Simulation summary

[DFT-r2SCAN] CuIr2MgSc4 [R-3m]: E_f = -0.67 eV/atom
[r²SCAN+rVV10] C16H32In2N4 [P-1]: E_f = -0.03 eV/atom
[r²SCAN+rVV10] NaRbTeBr6 [P312]: E_f = -1.05 eV/atom
[DFT-r2SCAN] WMnCa2N4 [Pmn21]: E_f = -1.04 eV/atom
[r²SCAN+rVV10] GaHg2CuTe4 [I-42m]: E_f = -0.23 eV/atom
[DFT-r2SCAN] ordered Zr0.5Ti0.5In [P4/mmm]: E_f = -0.36 eV/atom
[DFT-r2SCAN] PdCuKF6 [P2]: E_f = -1.95 eV/atom
[DFT-r2SCAN] Sn4CuIr [I4/mcm]: E_f = -0.06 eV/atom
[r²SCAN+rVV10] NaInCl3 [R3]: E_f = -1.62 eV/atom
[r²SCAN+U] NiTi4O20P4 [P21/c]: E_f = -2.63 eV/atom
[DFT-r2SCAN] La2Mg4RhAg [Amm2]: E_f = -0.36 eV/atom
[DFT-r2SCAN] HfTiIr [Imma]: E_f = -0.84 eV/atom
[r²SCAN+rVV10] Ni2FrSe3 [R-3m]: E_f = -0.65 eV/atom
[DFT-r2SCAN] SrAg6In2 [P4/mmm]: E_f = -0.15 eV/atom
[DFT-r2SCAN] Ca3GaSn12 [P4/mmm]: E_f = -0.20 eV/atom
[r²SCAN+U] RuMnCuO6 [C2/c]: E_f = -1.17 eV/atom